Calculated properties

PdPtGe [Cm, monoclinic], point defect Pb_Ge (next to 4 Pd and 5 Pt), on 1 of 9 sublattice sites by PET-OMat-S (machine-learned potential) → ΔE_sub 1.88 eV
lanthanum hexaboride [Pm-3m, cubic], point defect Al_B, on 1 of 24 sublattice sites by PBE+D4 (remark: doubtful: it includes the strain energy of another functional's geometry) → ΔE_sub 3.85 eV
L12 Fe3Pt, (111) facet, 8.6 Å thick by PBE → magnetic moment 2.21 μ_B/atom
Ge3H, ultrathin sheet, Br substitution at the outermost H sites by revPBE → E_vac − E_VBM 5.28 eV